tetragonal Ba₂CaPd₃Bi₄ (No. 115), neutral Bi vacancy (V_Bi) (site 3 of 3), 30-atom cell, from the pure elements; PBEsol; formation energy 1.7 eV
Fe4RhPt (F-43m), neutral Fe-on-Pt antisite, 24-atom cell, from the pure elements; HSE06 (remark: doubtful: it includes the strain energy of another functional's geometry); formation energy 0.6 eV